With r2SCAN, we obtain for ScHf2Zr3N6 in C2/m, no. 12 a number of electrons in occupied 3d states per Sc atom of 1.5, a centroid of the occupied Sc 3d PDOS (EF = 0) of -4.33 eV, a number of electrons in occupied 5d states per Hf atom of 2.3, a centroid of the occupied Hf 5d PDOS (EF = 0) of -4.82 eV, a number of electrons in occupied 4d states per Zr atom of 2.5 and a centroid of the occupied Zr 4d PDOS (EF = 0) of -4.15 eV.